Formula, Space group, Functional, Result
CsAcSeS, R3m, r²SCAN+rVV10, mean Bader basin volume (Cs) 39.5 Å³; mean Bader basin volume (Ac) 25.6 Å³; mean Bader basin volume (Se) 41.3 Å³; mean Bader basin volume (S) 38.4 Å³
Li2Nd2Si3, "Cmcm, no. 63", r2SCAN, mean Bader basin volume (Li) 3.5 Å³; mean Bader basin volume (Nd) 21.6 Å³; mean Bader basin volume (Si) 29.8 Å³
Li7MnN4, "P42/nmc, no. 137", r2SCAN, mean Bader basin volume (Li) 3.0 Å³; mean Bader basin volume (Mn) 8.5 Å³; mean Bader basin volume (N) 19.3 Å³
MnFe3Ir12, "P4/mmm, no. 123", r2SCAN, mean Bader basin volume (Mn) 8.9 Å³; mean Bader basin volume (Fe) 9.0 Å³; mean Bader basin volume (Ir) 15.4 Å³
Ag3Zn2Al2, P-1, r2SCAN, mean Bader basin volume (Ag) 18.8 Å³; mean Bader basin volume (Zn) 15.3 Å³; mean Bader basin volume (Al) 12.3 Å³
C17H17N3O4, P1, r²SCAN+rVV10, mean Bader basin volume (C) 9.6 Å³; mean Bader basin volume (H) 5.1 Å³; mean Bader basin volume (O) 17.0 Å³; mean Bader basin volume (N) 12.4 Å³
CuC2O4·3H2O, "Pcca, no. 54", r²SCAN+U+rVV10, mean Bader basin volume (Cu) 9.4 Å³; mean Bader basin volume (H) 1.7 Å³; mean Bader basin volume (C) 4.4 Å³; mean Bader basin volume (O) 16.2 Å³
C19H16O2, "P21, no. 4", r²SCAN+rVV10, mean Bader basin volume (C) 10.7 Å³; mean Bader basin volume (H) 6.5 Å³; mean Bader basin volume (O) 16.1 Å³